| crystal | space group | case | theory | remark | result |
|---|---|---|---|---|---|
| non-crystalline In–Ga–Zn oxide with [In]:[Ga]:[Zn] = 1:1:2 | - | O atom (bonded to 1 In, 1 Ga and 2 Zn; 3.51 Å from the defect) at interstitial H (charge +1; as a hydroxyl; nearest metals Zn at 2.4 Å, Zn at 2.6 Å, Zn at 2.9 Å, In at 2.9 Å and In at 3.4 Å) | DFT-r2SCAN | such values missed their lab check; a learned potential made the glass | oxygen-17 quadrupolar coupling C_Q 2.72 MHz; EFG asymmetry parameter η 0.58 |
| gas-phase unimolecular decomposition of the GeBr2I2 cation to GeBr2I + I⁺ | - | - | ωB97M-V//ωB97X-D3(BJ) | not checked against measurements | ΔE of dissociation at 0 K 3.18 eV |
| the aqueous oxidation of the Si-H bond of Si(GeH3)(SiH3)2-H (a cluster model of SiGe) by HO2⁻ | - | 3 further explicit waters, etchant at 1 mol/L, multistep oxidation | LC-ωPBE-D3(BJ)/SMD//B3LYP-D4 | this method missed its lab check; the change with temperature is unreliable | base-10 logarithm of the per-bond Eyring rate in s⁻¹ at 80 °C and an etchant concentration of 1 mol L⁻¹ -6.4 |
| Si(100)-(2×1):H with H–Si–Si–H dimers | - | Hf atom (bonded to 4 Cl and H) of intact adsorbed HfCl4, coverage 0.85 per nm² | r2SCAN on r2SCAN+rVV10 geometries | less sure, as electrons probably drifted into a level that the hole pulls down | Bader charge on Hf in the core-hole state, including the charge of the hole 2.28 e; adsorbate Bader electron gain in the core-hole state (overstates charge transfer) 0.19 |
| a-InGaZnO4 (low density, 4.75 g/cc) | - | Zn atom (bonded to 4 O and 1 H; to 5 O without the defect; 1.74 Å from the defect) at an O vacancy holding one H (charge -1; as H on metal; the missing O was bonded to 1 In, 1 Ga and 2 Zn; nearest metals Zn at 1.7 Å, Ga at 2.0 Å, Zn at 2.3 Å, In at 2.5 Å and Zn at 3.2 Å) | HSE06 on r2SCAN geometries | such values missed their lab check; a learned potential made the glass; it may ionize in a larger cell; metals trap two of the electrons, and in HSE06 such forms are almost never as stable as charge +1 | ⁶⁷Zn NMR quadrupolar coupling parameter C_Q 13.7 MHz |
| the gas-phase dissociative electron attachment e⁻ + GeOI2 → GeOI⁻ + I | - | - | CCSD(T)//ωB97X-D3(BJ) | not checked against measurements | reaction threshold energy from thermochemistry at 0 K -1.53 eV |
| CH3-terminated amorphous SiO2 (4.1 Si-CH3 nm⁻²) | - | C atom (in a molecule with no bond to the surface; bonded to 3 H and C) of intact adsorbed BuPO3H2, coverage 0.69 per nm² | r2SCAN on r2SCAN+rVV10 geometries | one small patch, and a learned potential made the glass | ground-state QTAIM charge of C -0.02 e; Bader charge on C in the core-hole state, including the charge of the hole -1.08 e; adsorbate Bader electron gain in the core-hole state (overstates charge transfer) 0.04 |
| benzotriazole adsorbed on amorphous Al2O3 with 7.2 OH per nm² | - | coverage 0.90 per nm², intact | r2SCAN+rVV10 | one small patch, and a learned potential made the glass; the surface is metastable, as it has a lower form | net Bader charge of the adsorbate -0.04 e; vacuum energy level shift on adsorption -0.87 eV |
| a-InGaO (In:Ga = 1:5) | - | O atom (neighbours Ga at 1.80 Å (which has 4 O), Ga at 1.85 Å (5 O), Ga at 1.93 Å (5 O)), defect-free, quenched sample 1 | r2SCAN ΔSCF | not checked against measurements; a learned potential made the glass | oxygen 1s core-level binding energy minus its mean value in the film without defects -0.18 eV |
| gaseous Re(NMe2) | - | name: (dimethylamido)rhenium | ωB97X-D3(BJ) | - | distance between Re and N 1.905 angstrom |
| amorphous SiBCN network in which 8% of the atoms are hydrogen (simulation cell Si28B24N54C8H10) | - | one HF molecule, at one cell's lowest site, centred 1.91 Å from the nearest atom of the undisturbed glass, closest contact H to N 1.51 Å | r2SCAN on r2SCAN+rVV10 geometries | not checked against measurements; the glass is a bond-switching model; for the intact gas, which may also react with the glass | gas insertion energy E_ins (w.r.t. the free gas, negative for binding) -0.63 eV |
| BF on the (111) surface of rhodium | - | - | rev-vdW-DF2 | this method missed its lab check | energy of formation from BH3(g), HF(g) and H2(g) -3.19 eV |
| TiB2 | P6/mmm | interstitial H, most stable site, H next to 1 B and 3 Ti, H taken from H2 gas | DFT-r2SCAN | not checked against measurements | solution energy without ZPE correction 1.54 eV; ZPE-corrected solution energy 1.65 eV |
| antipolar orthorhombic (Pbca) HfO2 with La on 12.5% of the cation sites, Ce on 6.25% of the cation sites and compensating vacancies on 3.12% of the O sites | - | stress-free, one quasi-random Hf26La4Ce2O62 cell | DFT (LDA) | not checked against measurements | shortest lattice parameter of the pseudocubic cell 5.064 angstrom; intermediate-length cell edge in the pseudocubic setting 5.125 angstrom; longest pseudocubic lattice constant 5.217 angstrom |
| SiCl3CH2CHCH2 adsorbed on Si-terminated IrSi(011) (axes b < a < c) | - | - | r2SCAN+rVV10//rev-vdW-DF2 | the same calculation in rev-vdW-DF2 missed its lab check on binding energies | harmonic-oscillator adsorption free energy at 10 Pa, 200 °C -0.09 eV; harmonic-oscillator adsorption free energy at 10 Pa, 300 °C 0.22 eV; harmonic-oscillator adsorption free energy at 10 Pa, 400 °C 0.52 eV |
| WF6 adsorbed on OH-terminated 4H-SiC(0001), with one OH on each top Si atom | - | coverage 1.02 per nm², intact | rev-vdW-DF2//r2SCAN+rVV10 | not checked against measurements; an idealized termination | adsorption energy, defined as E(adsorbate/surface) − E(surface) − E(free adsorbate) -0.21 eV |
| non-crystalline In–Ga–Zn oxide with [In]:[Ga]:[Zn] = 2:2:1 | - | O atom (bonded to 2 In and 1 Zn; 2.12 Å from the defect) at interstitial H (charge +1; as a hydroxyl; nearest metals Ga at 2.5 Å, Zn at 2.6 Å, In at 2.8 Å, In at 2.8 Å and In at 3.0 Å) | HSE06 on r2SCAN geometries | such values missed their lab check; a learned potential made the glass | oxygen-17 quadrupolar coupling C_Q 4.72 MHz |
| ZrO2 in the tetragonal P42/nmc phase with 6.25% cerium substitution on the cation sublattice | - | stress-free, one quasi-random Zr30Ce2O64 cell | DFT-PBEsol | not checked against measurements | calculated band gap (counting any defect levels) 2.47 eV |
| clean (100)-oriented TiN surface | - | reaction CF3C2H4SH → C3H4F3S* + H* (by C-H scission, with the H going to the surface's N), 1.16 nm² cell, gas at 10 Pa | transition-state theory on r2SCAN+rVV10 | this method missed its lab check on sticking probabilities; the product can fall back, so it assumes a further step that takes 1 s; with estimated vibrations | log10(net TOF / s⁻¹) at 150 °C, without competing reactions -9.5; log10(net TOF / s⁻¹) at 250 °C, without competing reactions -10.5; log10(net TOF / s⁻¹) at 350 °C, without competing reactions -11.0; log10(net TOF / s⁻¹) at 450 °C, without competing reactions -11.4 |
| regular O atom near the a-Al2O3/a-InGaZnO4 interface | - | 3.9 Å into the amorphous InGaZnO4 from interface 2, total charge +1, reaction: O-H → H on another O, sought towards the channel's middle | DFT-HSE06 | one path at one site in one model; may include a change elsewhere in the stack; the reactants have a lower arrangement; the products have a lower arrangement; not checked against measurements | ΔE_rxn -0.53 eV |
| a-GaZnO (Ga:Zn = 5:1) | - | Ga atom (bonded to 4 O; 3.20 Å from the defect) at an O vacancy (charge +2; the missing O was bonded to 3 Ga and 1 Zn; nearest metals Ga at 2.1 Å, Ga at 2.3 Å, Ga at 2.8 Å, Zn at 2.9 Å and Ga at 3.1 Å) | HSE06 on r2SCAN geometries | such values missed their lab check; a learned potential made the glass; includes a lasting rearrangement of the glass | C_Q(⁷¹Ga) -11.8 MHz |
| O interstitial near the SiO2/Si3N4 interface | - | 0.5 Å into the amorphous Si3N4 from interface 1, bonded to 2 Si at charge +1, bonded to 2 Si at charge -2 | DFT-HSE06 | one site in one model; the glass itself may hold the carrier; this method missed its lab check | (+1/0) charge transition level above the VBM of amorphous Si3N4 0.29 eV; E_CBM(a-Si3N4) − ε(+1/0) 4.15 eV; (+1/0) charge transition level above the VBM of amorphous SiO2 2.71 eV; E_CBM(a-SiO2) − ε(+1/0) 4.76 eV |
| β-silicon nitride | - | Re-on-Si substitution (ReSi), net spin 1 μB at charge -4 and 2 μB at charge -5, in a metastable form at charge -4 | DFT-HSE06 | one charge is never the lowest (negative U); a lower electronic state was found; an unsure charge correction; such values missed their lab check | photoluminescence linewidth at 0 K for recombination of a conduction-band electron with the defect in charge state -4 0.50 eV; free-to-bound emission linewidth at 0 K (hole capture in charge state -5) 0.48 eV |
| scission of Si2Cl6* into SiCl2SiCl3* and Cl* on the (100) face of the δ phase of Ni2Si terminated by Ni (axes b < a < c) | - | - | harmonic transition-state theory on RPBE//rev-vdW-DF2 | a pose with a barely broken bond is lower; the saddle is mainly another motion than the bond's breaking | log10 of the backward rate constant in site⁻¹ s⁻¹ at 300 °C and unit coverages -2.2 |